First-principles data

Formula, Space group, System, Method, Remark, Result
ordered Mg0.25Zn0.5Cd0.25O, "Pm, no. 6", -, SCAN, -, hole mass (harmonic mean over directions) 0.641 m_e; energy of mixing from MgZn3O4 and MgCd3O4 in the Amm2 structure 21.09 meV/atom
In4AsP2N, "P-42m, no. 111", -, GGA-PBEsol, doubtful, density of states within about 0.4 eV of the Fermi level 0.085 states/eV per atom
AgAl3, "Pm-3m, no. 221", "(111)-oriented surface, 7.0 Å film", PET-OMAD-S (machine-learned potential), -, surface energy 0.76 J/m2
ordered SnPtS3.5Se0.5, "Cm, no. 8", "2D sheet, 1 layer", PET-OMat-S+D3(BJ) (machine-learned potential), -, cleavage energy 0.37 J/m2
ordered Hg0.5Zn0.5S, "R3m, no. 160", "neutral Va_S (next to 3 Hg and 1 Zn), 28-atom cell, from the pure elements", GGA-PBEsol, -, formation energy 0.81 eV
SnZrS2Se2, "P2/m, no. 10", -, rVV10, -, density of states within about 0.2 eV of the Fermi level 0.204 states/eV per atom
ordered In0.25Ga0.5Al0.25Sb, "R3m, no. 160", "(11-20)-oriented surface, 11.0 Å film", GGA-PBEsol, -, surface energy 0.51 J/m2
LuLaO3, "P3m1, no. 156", -, GGA-PBE, -, lattice constant a 3.764 Å; lattice constant c 5.996 Å
beta-Si3N4, -, "C_N (site 2 of 2), 1 in 24", GGA-PBEsol, doubtful: it includes the strain energy of another functional's geometry, substitution energy 3.75 eV
VO2, -, "(100)-oriented film, about 9 Å thick", GGA-PBE, -, lattice constant a 2.843 Å; lattice constant b 4.588 Å; mean distance to the nearest neighbour 1.840 Å; height between the outermost atoms 8.830 Å
SnZrBa2O6, "I4/m, no. 87", "neutral Cu_i, 30-atom cell, from the pure elements", PET-OMat-S (machine-learned potential), -, formation energy 4.21 eV
ordered Cs0.5K0.5, "Pm-3m, no. 221", -, GGA-PBEsol, -, density of states within about 0.4 eV of the Fermi level 0.954 states/eV per atom; energy of mixing from Cs and K in the Im-3m structure 3.596 meV/atom
Ga5InAs2P4, "P1, no. 1", -, r²SCAN, -, mean electron effective mass 0.15 m_e
Al2TaNbO8, Cm, -, MACE-MPA-0+D3(BJ) (machine-learned potential), -, shear modulus (Hill average) 73.60 GPa; Young's modulus (Hill average) 193.3 GPa; Poisson's ratio (Hill average) 0.314; longitudinal speed of sound in a polycrystal 7.197 km/s; transverse speed of sound in a polycrystal 3.751 km/s; elastic Debye temperature 544.9 K
PtSb, -, "(10-10)-oriented film, about 11 Å thick", revPBE, -, work function 4.28 eV
MnFeB2, Pmn21, "(100) surface, 5.9 Å film", MACE-MPA-0 (machine-learned potential), -, surface energy 2.79 J/m2